First-principles data

At the r²SCAN+U level, rutile manganese(II) fluoride (remark: the highest of several in any direction; with HSE06's ε∞) shows a Γ-point LO phonon wavenumber of 495 cm^-1.
According to PBE+D3, ilmenite NiTiO3 (R-3) (remark: D3 may have made this false; the highest of several in any direction) has a Γ-point LO phonon wavenumber of 690 cm^-1.
At the r²SCAN+U level, olivine-type lithium nickel phosphate (remark: the highest of several in any direction; with HSE06's ε∞) shows a Γ-point LO phonon wavenumber of 1179 cm^-1.
At the r²SCAN+D3 level, tetragonal potassium copper fluoride (I4/mcm) (remark: the highest of several in any direction; with HSE06's ε∞) shows a Γ-point LO phonon wavenumber of 574 cm^-1.
According to revPBE+D3, gallium nitride (remark: the highest of several in any direction) has a Γ-point LO phonon wavenumber of 720 cm^-1. Measurements on it find a zone-centre LO phonon of 735 cm⁻¹ (wurtzite, 298 K, A1, Raman).
At the r²SCAN+D4 level, tetragonal calcium tungstate (I4₁/a) (remark: the highest of several in any direction) shows a Γ-point LO phonon wavenumber of 904 cm^-1.
At the revPBE level, monoclinic Ga2S3 (Cc) (remark: the highest of several in any direction) shows a Γ-point LO phonon wavenumber of 405 cm^-1. In the lab, Ga2S3 (γ, F-43m) shows a zone-centre LO phonon of 10.8 THz (298 K, infrared reflectivity).
At the r²SCAN+U level, calcite-type iron borate (remark: the highest of several in any direction; with HSE06's ε∞) shows a Γ-point LO phonon wavenumber of 1377 cm^-1.